First-principles data

hexagonal WC by r2SCAN+rVV10 => cohesive energy per atom 8.26 eV atom⁻¹ [experiment: cohesive energy = 376 kcal/mol]
TlBiTe2 in No. 166 by DFT (r2SCAN) => cohesive energy per atom 2.58 eV atom⁻¹
Heusler Co2MnSi in Fm-3m by DFT (r2SCAN) => cohesive energy per atom 4.83 eV atom⁻¹
YFe3 in R-3m by r2SCAN+rVV10 => cohesive energy per atom 4.76 eV atom⁻¹
YCd4O(BO3)3 in Cm by DFT (r2SCAN) => cohesive energy per atom 5.32 eV atom⁻¹
hauerite (MnS2) in Pa-3 by DFT (r2SCAN) => cohesive energy per atom 3.76 eV atom⁻¹
CeB4 in No. 127 by r2SCAN+rVV10 => cohesive energy per atom 6.58 eV atom⁻¹
ScAg2 in I4/mmm by DFT (r2SCAN) => cohesive energy per atom 3.55 eV atom⁻¹
Heusler Rh2MnGe in Fm-3m by r2SCAN+rVV10 => cohesive energy per atom 5.39 eV atom⁻¹
Pd2ZrSn in No. 225, on the r2SCAN structure by RPA => cohesive energy per atom 4.93 eV atom⁻¹
aragonite-type PbCO3 by DFT (r2SCAN) => cohesive energy per atom 5.26 eV atom⁻¹ [experiment: cohesive energy = 2358.3 kJ/mol (standard enthalpy of atomisation at 298 K)]
olivine-type Cd2GeO4 by r2SCAN+rVV10 => cohesive energy per atom 4.20 eV atom⁻¹
scheelite-type PbWO4, on the r2SCAN structure by RPA => cohesive energy per atom 5.54 eV atom⁻¹
tetragonal BiOI in P4/nmm by DFT (r2SCAN) => cohesive energy per atom 3.15 eV atom⁻¹
TiNiSb in F-43m by r2SCAN+rVV10 => cohesive energy per atom 4.77 eV atom⁻¹
AlB2-type UB2 by DFT (r2SCAN) => cohesive energy per atom 6.55 eV atom⁻¹ [experiment: cohesive energy = 430.3 kcal/mol (derived from formation enthalpy at 298 K)]
erlichmanite (OsS2) by DFT (r2SCAN) => cohesive energy per atom 5.17 eV atom⁻¹ [experiment: cohesive energy = 5.11 eV per atom (heats of formation)]
CdCl2 in No. 166, on the r2SCAN+rVV10 structure by RPA => cohesive energy per atom 2.43 eV atom⁻¹ [experiment: cohesive energy = 2.53 eV per atom]
cubic FeGe by DFT (r2SCAN) => cohesive energy per atom 4.16 eV atom⁻¹
rock-salt ZrN by r2SCAN+rVV10 => cohesive energy per atom 7.41 eV atom⁻¹ [experiment: cohesive energy = 7.25 eV per atom (NaCl type)]
TaCl4 in No. 12, on the r2SCAN+rVV10 structure by RPA => cohesive energy per atom 4.00 eV atom⁻¹
IrGe in Pnma by DFT (r2SCAN) => cohesive energy per atom 5.84 eV atom⁻¹
BaGa4Se7 in No. 7 by DFT (r2SCAN) => cohesive energy per atom 3.62 eV atom⁻¹
Tl-2212 (Tl2Ba2CaCu2O8) by r2SCAN+rVV10 => cohesive energy per atom 4.60 eV atom⁻¹